Computed values

DFT-r2SCAN run on cubic In2O3, Zn–vacancy complex (Zn_{In}–V_{In}), on the In site with 6 O neighbours at a mean 2.18 Å and the In site with 6 O neighbours at a mean 2.19 Å, net spin 3 μB at charge +1 and 2 μB at charge 0 (remark: the same atoms are lower as another defect; the spin is unsure; the host also self-traps holes; such energies were too low in their lab check) finished: vertical excitation energy from the VBM to the defect level, initial charge state +1 = 0.69 eV
DFT-r2SCAN run on cubic Y2O3 [Ia-3], vanadium (V, which isn't a vacancy) on Y's site, on the Y site with 6 O neighbours at a mean 2.28 Å, net spin 1 μB at charge +3 and 0 μB at charge +2 (remark: one charge would lose its carrier to a band; the host also self-traps holes; such energies were too low in their lab check) finished: vertical excitation energy from the VBM to the defect level, initial charge state +3 = 0.79 eV
DD-r²SCAN run on hexagonal La2O3 [P-3m1, No. 164], Sb dopant on a La site (Sb_{La}), net spin 0 μB at charge 0 and 1 μB at charge -1 (remark: one charge is never the lowest (negative U); such values missed their lab check) finished: vertical excitation energy from the defect level to the CBM, initial charge state -1 = 3.10 eV
HISS run on monoclinic HfO2, Si–Si complex (Si_{Hf}–Si_{Hf}), net spin 0 μB at charge 0 and 1 μB at charge -1 (remark: one charge is never the lowest (negative U); such values missed their lab check) finished: vertical excitation energy from the defect level to the CBM, initial charge state -1 = 3.76 eV
DD-r²SCAN run on rutile O2Ti, Mg dopant on a Ti site (Mg_{Ti}), net spin 1 μB at charge -1 and 0 μB at charge -2 (remark: one charge is never the lowest (negative U); depends on the cell's size; the host also self-traps holes; such values missed their lab check) finished: vertical excitation energy from the VBM to the defect level, initial charge state -1 = 1.88 eV
HISS run on corundum (Al2O3), Ni interstitial (Ni_{i}), net spin 0 μB at charge 0 and 1 μB at charge -1 (remark: one charge is never the lowest (negative U); such values missed their lab check) finished: vertical excitation energy from the defect level to the CBM, initial charge state -1 = 2.50 eV, photon energy of vertical emission on hole capture at charge -1, if radiative = 6.95 eV
DFT-HSE06 run on ordered Hf0.5Zr0.5O2 [Pc, No. 7], F–H complex (F_{O}–H_{i}), on the O site with 1 Hf + 2 Zr neighbours at a mean 2.11 Å, net spin 0 μB at charge +2 and 1 μB at charge +1 (remark: one charge is never the lowest (negative U); the pair isn't bound at some charges; such energies were too low in their lab check) finished: vertical excitation energy from the defect level to the CBM, initial charge state +1 = 1.57 eV
HISS run on beta-N4Si3, B–O complex (B_{Si}–O_{N}), on the N site with 3 Si neighbours at a mean 1.73 Å, net spin 0 μB at charge 0 and 1 μB at charge -1 (remark: one charge is never the lowest (negative U); such values missed their lab check) finished: vertical excitation energy from the defect level to the CBM, initial charge state -1 = 2.02 eV, photon energy of vertical emission on hole capture at charge -1, if radiative = 4.61 eV
DD-r²SCAN run on diamond cubic Si, Sb–F complex (Sb_{Si}–F_{i}), net spin 0 μB at charge +2 and 1 μB at charge +1 (remark: one charge is never the lowest (negative U); the pair isn't bound at some charges; such values missed their lab check) finished: vertical excitation energy from the defect level to the CBM, initial charge state +1 = 0.65 eV, photon energy of vertical emission on hole capture at charge +1, if radiative = 0.50 eV
HISS run on α-quartz O2Si [P3_221, No. 154], Zr–H complex (Zr_{Si}–H_{i}), net spin 1 μB at charge 0 and 0 μB at charge -1, in a metastable form at charge -1 (remark: one charge is never the lowest (negative U); such values missed their lab check) finished: vertical excitation energy from the defect level to the CBM, initial charge state -1 = 5.87 eV, photon energy of vertical emission on hole capture at charge -1, if radiative = 3.10 eV
DD-r²SCAN run on beta-Ga2O3 [C2/m, No. 12], H–O complex (H_{i}–O_{i}), net spin 0 μB at charge +1 and 1 μB at charge 0 (remark: a lower electronic state was found; one charge is never the lowest (negative U); such values missed their lab check) finished: vertical excitation energy from the defect level to the CBM, initial charge state 0 = 5.36 eV
DD-r²SCAN run on wurtzite ZnO [No. 186], Tc atom occupying a Zn lattice site, μ_tot(q = +2) = 3 μB, μ_tot(q = +1) = 4 μB, q = +2 in a metastable atomic configuration (remark: such values missed their lab check) finished: vertical excitation energy from the defect level to the CBM, initial charge state +1 = 2.36 eV, photon energy of vertical emission on hole capture at charge +1, if radiative = 0.99 eV
DFT-HSE06 run on BN [F-43m], interstitial B, net spin 0 μB at charge +3 and 1 μB at charge +2 (remark: one charge is never the lowest (negative U); such energies were too low in their lab check) finished: vertical excitation energy from the defect level to the CBM, initial charge state +2 = 4.97 eV, photon energy of vertical emission on hole capture at charge +2, if radiative = 0.82 eV
DFT-HSE06 run on monoclinic indium gallium zinc oxide InGaZnO4 [P2/m, No. 10], Zn–vacancy complex (Zn_{Ga}–V_{Ga}), with its cations ordered, net spin 1 μB at charge -1 and 0 μB at charge -2 (remark: one charge is never the lowest (negative U); the spin is unsure; the pair isn't bound at some charges; such energies were too low in their lab check) finished: vertical excitation energy from the defect level to the CBM, initial charge state -2 = 2.28 eV, photon energy of vertical emission on hole capture at charge -2, if radiative = 0.74 eV
DFT-r2SCAN run on 4H-CSi, C–Cl complex (C_{Si}–Cl_{C}), on the hexagonal site of C and the quasi-cubic site of Si, net spin 0 μB at charge +1 and 1 μB at charge 0 (remark: depends on the cell's size; such energies were too low in their lab check) finished: vertical excitation energy from the defect level to the CBM, initial charge state 0 = 1.16 eV, photon energy of vertical emission on hole capture at charge 0, if radiative = 1.45 eV
HISS run on zinc blende GaP [F-43m, No. 216], Ta dopant on a Ga site (Ta_{Ga}), net spin 2 μB at charge 0 and 1 μB at charge -1 (remark: the spin is unsure; one charge would lose its carrier to a band; such values missed their lab check) finished: vertical excitation energy from the defect level to the CBM, initial charge state -1 = 0.08 eV, photon energy of vertical emission on hole capture at charge -1, if radiative = 2.46 eV
DD-r²SCAN run on CaF2 [Fm-3m], Y on Ca's site, net spin 1 μB at charge 0 and 0 μB at charge -1, in a metastable form at charge -1 (remark: one charge is never the lowest (negative U); such values missed their lab check) finished: vertical excitation energy from the defect level to the CBM, initial charge state -1 = 2.21 eV, photon energy of vertical emission on hole capture at charge -1, if radiative = 10.55 eV
DFT-HSE06 run on zinc blende AsGa [F-43m, No. 216], Ta interstitial (Ta_{i}), net spin 2 μB at charge +1 and 1 μB at charge 0 (remark: such energies were too low in their lab check) finished: vertical excitation energy from the defect level to the CBM, initial charge state 0 = 0.26 eV, photon energy of vertical emission on hole capture at charge 0, if radiative = 1.09 eV
DFT-r2SCAN run on tetragonal O3SrTi [I4/mcm, No. 140], Ag dopant on a Ti site (Ag_{Ti}), net spin 1 μB at charge -2 and 0 μB at charge -3 (remark: depends on the cell's size; may include a distortion of the host itself; such energies were too low in their lab check) finished: vertical excitation energy from the defect level to the CBM, initial charge state -3 = 1.49 eV, photon energy of vertical emission on hole capture at charge -3, if radiative = 0.82 eV
HISS run on monoclinic ZrO2 [P21/c], interstitial N, net spin 0 μB at charge +5 and 1 μB at charge +4, in a metastable form at charge +5 (remark: a lower electronic state was found; one charge is never the lowest (negative U); an unsure charge correction; the host also self-traps holes; such values missed their lab check) finished: vertical excitation energy from the VBM to the defect level, initial charge state +5 = 2.37 eV